Computed values

Crystal  System  Method  Remark  Result
amorphous In-Ga oxide (In:Ga = 1:1)  O atom (bonded to 2 In and 1 Ga; 2.60 Å from the defect) at an O vacancy with one H 3.0 Å away (charge +1; as H on metal; the missing O was bonded to 2 In and 2 Ga; the metals nearest to the vacant site are In at 2.2 Å, Ga at 2.4 Å, Ga at 2.4 Å, In at 2.8 Å and Ga at 3.4 Å)  LAK on r²SCAN geometries  such values missed their lab check; a learned potential made the glass  quadrupole coupling C_Q of ¹⁷O 5.27 MHz
a-In-Ga-O (cation ratio In:Ga = 3:1)  O atom (neighbours Ga at 1.93 Å (which has 5 O), In at 2.12 Å (6 O), In at 2.16 Å (6 O), In at 2.33 Å (5 O); 2.7 Å from the defect) at an O vacancy holding one H (charge +1; as H on metal; the missing O was bonded to 3 In and 1 Ga; nearest metals In at 2.1 Å, Ga at 2.2 Å, In at 2.2 Å, In at 2.5 Å and In at 3.4 Å)  LAK on r²SCAN geometries  such values missed their lab check; a learned potential made the glass  quadrupole coupling C_Q of ¹⁷O 1.78 MHz; field-gradient asymmetry η 0.18
a-In-Zn-O (cation ratio In:Zn = 5:1)  O atom (bonded to 3 In and 1 Zn; 2.87 Å from the defect) at an O vacancy holding one H (charge -1; as H on metal; the missing O was bonded to 3 In; nearest metals In at 1.8 Å, In at 2.1 Å, In at 2.4 Å, In at 3.4 Å and In at 3.6 Å)  HSE06 on r²SCAN geometries  such values missed their lab check; a learned potential made the glass; it may ionize in a larger cell; metals trap two of the electrons, and in HSE06 such forms are almost never as stable as charge +1; the sign means little, as η is near 1  quadrupole coupling C_Q of ¹⁷O -3.64 MHz
amorphous In-Ga oxide (In:Ga = 1:5)  O atom (bonded to 1 In and 2 Ga; 2.49 Å from the defect) at an O vacancy holding one H (charge -1; as H on metal; the missing O was bonded to 1 In and 2 Ga; nearest metals Ga at 1.4 Å, Ga at 1.6 Å, In at 2.4 Å, Ga at 2.8 Å and Ga at 3.4 Å)  LAK on r²SCAN geometries  such values missed their lab check; a learned potential made the glass; metals trap two of the electrons, and in HSE06 such forms are almost never as stable as charge +1  quadrupole coupling C_Q of ¹⁷O -4.94 MHz
a-In-Zn-O (cation ratio In:Zn = 1:1)  O atom (bonded to 2 In and 2 Zn; to 1 In and 3 Zn without the defect; 2.54 Å from the defect) at interstitial H (charge -1; as a hydroxyl; nearest metals Zn at 2.3 Å, In at 2.5 Å, Zn at 2.5 Å, Zn at 2.7 Å and In at 3.0 Å)  HSE06 on r²SCAN geometries  such values missed their lab check; a learned potential made the glass; it may ionize in a larger cell; metals trap two of the electrons, and in HSE06 such forms are almost never as stable as charge +1; includes a lasting rearrangement of the glass  quadrupole coupling C_Q of ¹⁷O 2.23 MHz
amorphous 2:1:3 indium-gallium-zinc oxide  O atom (bonded to 1 Ga and 2 Zn; 2.85 Å from the defect) at an O vacancy (charge 0; the missing O was bonded to 1 In, 1 Ga and 1 Zn; nearest metals Ga at 1.7 Å, Zn at 1.7 Å, In at 2.2 Å, In at 3.0 Å and Zn at 3.3 Å)  r2SCAN  such values missed their lab check; a learned potential made the glass  quadrupole coupling C_Q of ¹⁷O -3.91 MHz; field-gradient asymmetry η 0.76
InGaZnO$_{4}$ quenched into the amorphous state at 3 K ps⁻¹  O atom (bonded to 1 In and 2 Ga; 2.89 Å from the defect) at an O vacancy with one H 3.7 Å away (charge -1; as H on metal; the missing O was bonded to 1 In, 1 Ga and 2 Zn; the metals nearest to the vacant site are Ga at 1.2 Å, Ga at 1.7 Å, Ga at 2.8 Å, Zn at 3.0 Å and In at 3.3 Å)  HSE06 on r²SCAN geometries  such values missed their lab check; a learned potential made the glass; it may ionize in a larger cell; metals trap two of the electrons, and in HSE06 such forms are almost never as stable as charge +1  quadrupole coupling C_Q of ¹⁷O 5.85 MHz
a-In-Zn-O (cation ratio In:Zn = 1:3)  O atom (bonded to 4 Zn; 2.65 Å from the defect) at interstitial H (charge -1; as a hydroxyl; nearest metals Zn at 2.5 Å, Zn at 2.6 Å, Zn at 2.7 Å, Zn at 2.7 Å and In at 2.9 Å)  r2SCAN  such values missed their lab check; a learned potential made the glass; it may ionize in a larger cell; metals trap two of the electrons, and in HSE06 such forms are almost never as stable as charge +1; includes a lasting rearrangement of the glass  quadrupole coupling C_Q of ¹⁷O 1.22 MHz; field-gradient asymmetry η 0.39
amorphous Ga-Zn oxide (Ga:Zn = 1:5)  O atom (bonded to 1 Ga and 2 Zn; 3.76 Å from the defect) at an O vacancy holding one H (charge +1; as H on metal; the missing O was bonded to 1 Ga and 3 Zn; nearest metals Zn at 1.9 Å, Ga at 2.0 Å, Zn at 2.0 Å, Zn at 2.4 Å and Zn at 3.1 Å)  r2SCAN  such values missed their lab check; a learned potential made the glass  quadrupole coupling C_Q of ¹⁷O 5.26 MHz; field-gradient asymmetry η 0.39
amorphous In-Ga-Zn oxide (In:Ga:Zn = 1:3:6)  O atom (bonded to 1 In and 3 Zn; 3.01 Å from the defect) at an O vacancy holding two H (charge +2; as one H on metal and a hydroxyl; the missing O was bonded to 1 Ga and 3 Zn; nearest metals Ga at 1.6 Å, Zn at 2.1 Å, Zn at 2.1 Å, Zn at 2.6 Å and In at 3.4 Å)  LAK on r²SCAN geometries  such values missed their lab check; a learned potential made the glass  quadrupole coupling C_Q of ¹⁷O 2.11 MHz
a-Ga-Zn-O (cation ratio Ga:Zn = 2:1)  O atom (bonded to 1 Ga and 2 Zn; 3.25 Å from the defect) at an O vacancy with one H 2.8 Å away (charge -1; as H on metal; the missing O was bonded to 2 Ga and 1 Zn; the metals nearest to the vacant site are Ga at 1.5 Å, Ga at 1.5 Å, Zn at 2.6 Å, Ga at 3.5 Å and Zn at 3.5 Å)  LAK on r²SCAN geometries  such values missed their lab check; a learned potential made the glass; metals trap two of the electrons  quadrupole coupling C_Q of ¹⁷O 5.26 MHz
amorphous In-Ga-Zn oxide (In:Ga:Zn = 1:2:1)  O atom (bonded to 1 In and 3 Zn; 3.27 Å from the defect) at an O vacancy holding two H (charge +2; as one H on metal and a hydroxyl; the missing O was bonded to 2 In, 1 Ga and 1 Zn; nearest metals Zn at 2.0 Å, In at 2.2 Å, In at 2.3 Å, Ga at 2.5 Å and In at 3.4 Å)  LAK on r²SCAN geometries  such values missed their lab check; a learned potential made the glass  quadrupole coupling C_Q of ¹⁷O -2.18 MHz